First-principles data

monoclinic NaOH (P21/m), (110) surface, 9.4 Å film; hybrid DFT (HSE06); electron affinity: 1.24 eV
ordered GaTe0.5Se0.5, 2D slab; DFT (r2SCAN) (remark: doubtful); electron affinity: 3.54 eV
karrooite (MgTi2O5) (Cmcm), (001) slab, thickness t = 15.2 Å; DFT (LDA); electron affinity: 4.41 eV
Y2ScAlO6 (R-3), (11-20) surface, 10.9 Å film; DFT (LDA); electron affinity: 2.71 eV